Q: What does r²SCAN give for AlZr₆O (R-3, rhombohedral) (remark: metallic, and in good metals electrons carry most of the heat)?
A: The electronic contribution to the thermal conductivity at 300 K (Wiedemann–Franz law) is 6.9 W m-1 K-1, the Pugh ratio (K/G) is 2.60, the longitudinal elastic wave velocity (v_l) is 5.27 km s⁻¹, the speed of sound (transverse waves) is 2.66 km s⁻¹, the average sound velocity is 2.98 km s⁻¹, the T_D is 328 K and the κ_L,min is 0.80 W m-1 K-1.

Q: What does r²SCAN give for ScGdGe (I4/mmm, tetragonal) (remark: metallic, and in good metals electrons carry most of the heat)?
A: The κ_e at 300 K (Wiedemann–Franz, PBEsol) is 9.8 W m-1 K-1, the Pugh ratio (K/G) is 1.45, the longitudinal elastic wave velocity (v_l) is 4.71 km s⁻¹, the speed of sound (transverse waves) is 2.82 km s⁻¹, the average sound velocity is 3.12 km s⁻¹, the T_D is 324 K and the κ_L,min is 0.70 W m-1 K-1.

Q: What does r²SCAN give for Zn₃RhSr₄ (Pmm2, orthorhombic) (remark: metallic, and in good metals electrons carry most of the heat)?
A: The electronic contribution to the thermal conductivity at 300 K (Wiedemann–Franz law) is 17 W m-1 K-1, the Pugh ratio (K/G) is 2.15, the longitudinal elastic wave velocity (v_l) is 3.24 km s⁻¹, the speed of sound (transverse waves) is 1.74 km s⁻¹, the average sound velocity is 1.94 km s⁻¹, the T_D is 186 K and the κ_L,min is 0.39 W m-1 K-1.

Q: What does r2SCAN+rVV10 give for GeSbTe₃ (R3m, rhombohedral) (remark: metallic, and in good metals electrons carry most of the heat)?
A: The Wiedemann–Franz estimate of the electron thermal conductivity in r2SCAN at 300 K is 14 W m-1 K-1, the Pugh ratio (K/G) is 3.06, the longitudinal elastic wave velocity (v_l) is 2.73 km s⁻¹, the speed of sound (transverse waves) is 1.30 km s⁻¹, the average sound velocity is 1.46 km s⁻¹, the T_D is 140 K and the κ_L,min is 0.31 W m-1 K-1.